First-principles data

Q: What does DFT-HSE06 give for a free-standing 2D crystal of SnHfSeS3 (remark: doubtful: it includes the strain energy of another functional's geometry)?
A: The mixing energy relative to isostructural HfSnSe4 and HfSnS4 sheets is 14.27 meV per atom.